First-principles data

formula; system; method; remark; result
α-cristobalite SiO2(101) with 4.9 single silanols per nm²; "C atom (in C12H31AlN3; bonded to 3 H and C; 1.8 Å above the adsorbate-free surface's top heavy atom; one of 3 alike) of reacted Al(NEt2)3 (turned into C12H31AlN3 (with H from the slab, on O)), coverage 0.61 per nm²"; r²SCAN ΔSCF on r²SCAN+rVV10 geometries; "its lab check passed, but had no case like this; other products may be lower"; core-level C 1s binding energy (from the vacuum level of the adsorbate-free surface, calibrated to one measured line) 290.69 eV
CH3N(CH3)CH2CHN(CH3)CH3* + O* -> CH3N(CH3)CH2CN(CH3)CH3* + OH* on Ni (111); -; r²SCAN+rVV10//rev-vdW-DF2; the same calculation in rev-vdW-DF2 missed its lab check; activation barrier from the separately adsorbed reactants 1.13 eV